{"formula": "a shorted capacitor of polar (Pca21) Hf0.5Zr0.5O2 (001) between RuAl(110) electrodes", "case": "8 cation planes thick, ordered alloy, CsCl-type RuAl strained to fit the film, abrupt single-domain model, polarization counted from cubic fluorite, with 1 O added for each outermost cation at its top interface, polarized toward the top interface", "xc": "RPBE on r2SCAN+rVV10 geometries", "remark": "not checked against measurements; includes any change in the interface's reconstruction", "uncorrected change in energy on oxygen uptake by the stoichiometric interface, with O₂ at 0 K as reference [eV per O added]": -3.06}
{"formula": "Mo(110) with no preadsorbed species", "case": "band of the skeletal bend at CH bonded to two C and two Mo (the lower in wavenumber of 2 such; 2 modes per cell) at the reacting site before the step C5H5* + H* → CpH (earlier: CpH dissociates at a bond to H), cell covering 1.1 square nanometres", "xc": "r2SCAN+rVV10", "contribution of the assigned motion to the band [%]": 68}
{"formula": "hydroxylated wurtzite ZnO(10-10), with 3.0 terminal OH, 3.0 bridging OH and 3.0 H2O per nm²", "case": "Zr atom (in Cl3Zr; bonded to 3 Cl, and to 3 O of the surface) of the adsorbed product of the step O-H* + ZrCl4 → O-ZrCl3* + HCl, coverage 0.75 per nm²", "xc": "HSE06 ΔSCF on r2SCAN+rVV10 geometries", "remark": "not checked against measurements; the product may have lower forms; less sure, as electrons probably drifted into a level that the hole pulls down; less sure for a transition metal in a compound", "Zr 3d5/2 binding energy shift relative to Zr bonded to 4 Cl in gas-phase ZrCl₄ [eV]": -2.32}
{"formula": "ordered Hf₀.₅Zr₀.₅O₂", "sg": "Pc", "case": "carbon dopant on an oxygen site paired with an aluminum dopant on a zirconium site, polar orthorhombic phase, alternating Hf and Zr (001) planes, +3 charge state, 3-fold coordinated O site, C1 symmetry", "xc": "RPBE at r2SCAN's lattice", "mean separation of the defect's carbon atom from 2 neighbouring oxygen atoms [Å]": 1.308, "mean separation of the defect's aluminum atom from 3 neighbouring oxygen atoms [Å]": 1.840}
{"formula": "beta-Ga₂O₃", "sg": "C2/m", "case": "gallium-site vacancy paired with a hafnium dopant on a gallium site, charge 0, spin 1, on the Ga site with 4 O at a mean 1.84 Å and the Ga site with 4 O at a mean 1.84 Å, about C2h symmetry, nucleus: Ga with 4 O at 1.82 to 1.86 Å, 4.28 Å from the atom with the most spin, mean of 2 alike", "xc": "HSE06", "⁶⁹Ga nuclear quadrupole coupling eQV_zz/h [MHz]": 15.5, "asymmetry of the EFG tensor": 0.81, "∫(ρ↑ − ρ↓) dV over the atom's Voronoi cell [electrons]": 0.000}
{"formula": "Ta2AlC", "sg": "P63/mmc", "case": "F trapped at a vacancy of Ta, F next to 3 Al and 1 Ta", "xc": "RPBE on rescaled r2SCAN geometries", "remark": "not checked against measurements", "binding energy of interstitial fluorine to the vacancy excluding ZPE (positive for attraction) [eV]": 0.93, "energy released when the vacancy captures an interstitial F atom (positive if exothermic, with r²SCAN zero-point correction) [eV]": 0.92}
{"formula": "perovskite BaTiO3 with 1 La for Ba and 1 Sc for Ti in 8 formula units", "case": "one quasi-random cell, stress-free, space group R3m", "xc": "PBEsol", "remark": "not checked against measurements", "lowest optical phonon frequency at q = 0 (40-atom cell, no non-analytic correction) [cm^-1]": 68, "ω_max(Γ) (optical modes, 40-atom cell, no LO-TO splitting) [cm^-1]": 775}
{"formula": "reaction Ru(dmbd)(CO)3* → Ru(CO)3* + dmbd* on Ru(10-15) precovered with 11.8 H per nm²", "case": "1.69 nm² cell, dmbd: 2,3-dimethylbutadiene", "xc": "r2SCAN+rVV10//rev-vdW-DF2", "remark": "the same calculation in rev-vdW-DF2 missed its lab check on clean surfaces' barriers; an adsorbed state may be short-lived; it may split as it lands; DFT didn't follow the whole path", "energy barrier for the surface reaction from the adsorbed initial state [eV]": 0.73}
{"formula": "indium zinc oxide (amorphous, 1 In per 3 Zn)", "case": "O atom (bonded to 4 Zn at 1.94 to 2.10 Å), sample 6, generated by quenching, no defect introduced", "xc": "LAK on r2SCAN geometries", "remark": "such values missed their lab check; a learned potential made the glass", "nuclear quadrupole coupling constant C_Q of ¹⁷O [MHz]": 2.18}
{"formula": "InGaZnO₄ quenched into the amorphous state at 270 K ps⁻¹", "case": "In atom (bonded to 5 O; to 6 O without the defect; 3.96 Å from the defect) at an O vacancy with one H 4.0 Å away (charge -1; as H on metal; the missing O was bonded to 2 In and 1 Ga; the metals nearest to the vacant site are Zn at 1.7 Å, In at 2.0 Å, In at 2.5 Å, Zn at 3.0 Å and Ga at 3.5 Å)", "xc": "r²SCAN", "remark": "such values missed their lab check, which had only other elements; a learned potential made the glass; it may ionize in a larger cell; metals trap two of the electrons, and in HSE06 such forms are almost never as stable as charge +1", "C_Q(¹¹⁵In) [MHz]": -110, "asymmetry ηQ of the quadrupole coupling tensor": 0.87}
{"formula": "O dangling bond (backed by one Si) with added F near the interface of SiO2 on the polar faces of 4H-SiC", "case": "3.3 Å from interface 1 on the amorphous SiO₂ side, Si-face (0001) 4H-SiC/SiO₂ interface", "xc": "TASK", "remark": "one site in one model; a metastable level in HSE06; a lower structure may be missing; the passivant doesn't stay bonded at the defect; the defect moves or rebonds away from this site; a nearby site is lower; a lower state of another sort isn't counted; its depth differs with its charge; the same calculation in HSE06 missed its lab check", "thermodynamic charge-state transition energy (+1/0) measured from the valence band top of 4H-SiC [eV]": 0.80, "thermodynamic charge-state transition energy (0/-1) measured from the valence band top of 4H-SiC [eV]": 0.63}
{"formula": "borophosphosilicate glass (Si₂₈B₆P₄O₇₅, B:P:Si = 3:2:14)", "case": "reaction B-O + CH3OH → B-OCH3 + H-O of one molecule with one B-O bond, single representative site, bond length 1.35 Å, bond angle 149° at the leaving O, nearest neighbors 3 O for the attacked B and 1 B and 1 Si for the leaving O", "xc": "PBE0-D3(BJ) on r2SCAN+rVV10 geometries", "remark": "barely checked against measurements; the glass is a bond-switching model; probably about 0.2 eV too low, to judge by coupled cluster on molecules; the attacked bond doesn't fully break; the energy may include a settling of the glass", "relative TS energy ΔETS (w.r.t. the gas-phase reactant and guest-free glass) [eV]": 1.28}
{"formula": "ordered In₀.₇₅Al₀.₂₅As", "sg": "P-43m", "case": "bismuth dopant on an indium site, alloy with an ordered atomic arrangement", "xc": "HSE06", "shortest Bi–As separation, defect charge +2 [Å]": 2.70, "off-center distance of the Bi dopant, charge state +2 [Å]": 0.00, "shortest Bi–As separation, defect charge 0 [Å]": 2.81, "off-center distance of the Bi dopant, charge state 0 [Å]": 0.02}
{"formula": "indium zinc oxide (amorphous, 1 In per 1 Zn)", "case": "O atom (bonded to 4 In at 2.06 to 2.51 Å), sample 5, generated by quenching, no defect introduced", "xc": "LAK on r2SCAN geometries", "remark": "such values missed their lab check; a learned potential made the glass", "nuclear quadrupole coupling constant C_Q of ¹⁷O [MHz]": -2.25}
{"formula": "initially clean Cu(111) with 18.2 Cl atoms added per nm²", "case": "recoil ejection of Cl from the surface, outermost Cl atom with 2 Cl-Cu bonds to the surface, recoil along the outward surface normal, 0.66 nm² cell, 0 K", "xc": "r2SCAN molecular dynamics", "remark": "this method missed its lab check on differences between elements' cohesive energies; may be off, as the trajectory didn't conserve energy well", "recoil ejection threshold [eV]": 4.26, "ratio of threshold recoil energy to frozen-atom removal energy": 1.12}
{"formula": "Al–Sb oxidation by H₂O₂(aq) in AlSb modeled as the Al(OH)₂(H₂O)-SbH₂ cluster", "case": "extra explicit H2O: 3, etchant: 1 mol/L, reaction type: multistep oxidation", "xc": "LC-ωPBE-D3(BJ)/SMD//B3LYP-D4", "remark": "this method missed its lab check; the change with temperature is unreliable; the metal has fewer neighbors than in many solids, so may react far more easily than its film; the metal may hold too few waters; ωB97M-V's barriers on metals are below measured ones", "common logarithm of the transition-state theory (TST) rate per bond per second in 1 molar etchant at 80 °C": 3.1}
{"formula": "pristine α-Al₂O₃(0001)", "case": "N atom (bonded to 2 C and Al, and to Al of the surface; one of 3 alike) of intact adsorbed Al(NMe2)3, θ = 0.73 nm⁻²", "xc": "HSE06 ΔSCF on r2SCAN+rVV10 geometries", "remark": "its lab check passed, but had no case like this; partly dissociated, with a bond stretched by over 18%", "BE(N 1s) relative to E_vac of the surface prior to adsorption (single-line experimental calibration) [eV]": 403.88}
{"formula": "aqueous equilibrium [Zn(C10H12N2O8)]²⁻ + H2O ⇌ [Zn(C10H12N2O8)(OH)]³⁻ + H⁺", "case": "ligand, in any protonation state: ethylenediaminetetraacetate", "xc": "ωB97M-V/SMD//B3LYP-D4 with no outer waters and a literature proton hydration energy", "remark": "this method missed its lab check; the method's mean absolute error on like measurements is 4.1 log units", "−log₁₀ Ka (T = 25 °C)": 18.3, "standard Gibbs free energy of reaction at 25 °C [kJ/mol]": 104.7}
{"formula": "bare rutile TiO2(110)", "case": "ordered monolayer of the phosphonic acid C7H9O3P (R-PO(OH)2 → RPO3H* + H*, R = benzyl, H* on a surface anion), 3.49 molecules per nm², 2 per cell", "xc": "optB88-vdW on rev-vdW-DF2 geometries", "remark": "not checked against measurements; sensitive to the slab's thickness; protons moved, so the layer isn't quite the equation's product", "per-molecule reaction energy ΔEr (from the uncoated surface and gaseous reactant, ΔEr < 0 favorable) [eV]": -2.96}
{"formula": "amorphous indium gallium zinc oxide with an atomic ratio of In:Ga:Zn = 1:3:6", "case": "O atom (bonded to 1 In and 2 Ga; 3.25 Å from the defect) at an O vacancy (charge 0; the missing O was bonded to 1 In, 1 Ga and 2 Zn; nearest metals Zn at 1.6 Å, Zn at 1.7 Å, In at 2.2 Å, Ga at 2.4 Å and Zn at 2.8 Å)", "xc": "LAK on r2SCAN geometries", "remark": "such values missed their lab check; a learned potential made the glass", "nuclear quadrupole coupling constant C_Q of ¹⁷O [MHz]": 4.62}
{"formula": "indium zinc oxide (amorphous, 1 In per 2 Zn)", "case": "O atom (bonded to 2 In and 2 Zn; 3.59 Å from the defect) at an O vacancy (charge +2; the missing O was bonded to 3 Zn; nearest metals Zn at 2.1 Å, Zn at 2.2 Å, Zn at 2.8 Å, Zn at 2.8 Å and Zn at 3.2 Å)", "xc": "HSE06 on r2SCAN geometries", "remark": "such values missed their lab check; a learned potential made the glass", "nuclear quadrupole coupling constant C_Q of ¹⁷O [MHz]": -2.64}
{"formula": "decomposition of surface-bound CH₃CH to surface-bound CH₃C and hydrogen adatom on Rh(100)", "xc": "harmonic transition-state theory on r2SCAN+rVV10//rev-vdW-DF2", "remark": "the same calculation in rev-vdW-DF2 missed its lab check on barriers", "log10(kf/s⁻¹) at 200 °C": 13.0, "log10(kf/s⁻¹) at 300 °C": 13.1, "log10(kf/s⁻¹) at 400 °C": 13.1, "lg(k_rev/s⁻¹) at 300 °C, site-normalised, unit coverages": 4.4}
{"formula": "the reaction AlH(CH3)2* → Al(CH3)2* + H* on Al-terminated γ-TiAl(110) precovered with 8.8 Cl per nm²", "case": "1.37 nm² cell", "xc": "harmonic transition-state theory on r2SCAN+rVV10//rev-vdW-DF2", "remark": "the same calculation in rev-vdW-DF2 missed its lab check on clean surfaces' barriers; the surface itself rearranges; the layer rearranges into a lower form than its reference; it may split as it lands; the layer has a lower arrangement that the search missed; counts from the reactant's rearranged layer; the top may be too high, as its layer is in a higher form than the reactant's; the search may have missed a lower arrangement of the layer; may include a further rebuilding of the surface; the layer is metastable; the slab's lower magnetic state isn't used", "log10(kf/s⁻¹) at 200 °C": 6.0, "log10(kf/s⁻¹) at 300 °C": 7.2, "log10(kf/s⁻¹) at 400 °C": 8.0}
{"formula": "TMS-functionalized α-cristobalite SiO₂(101) with 2.4 O-TMS and 2.4 OH per nm²", "case": "N atom (in a molecule with no bond to the surface; bonded to 2 N; accepting an H bond from O) of intact adsorbed benzotriazole, θ = 0.61 nm⁻²", "xc": "HSE06 ΔSCF on r2SCAN+rVV10 geometries", "remark": "not checked against measurements; one of several forms of this termination", "core-level N 1s binding-energy shift (relative to N bonded to 2 N in gaseous benzotriazole) [eV]": -0.60}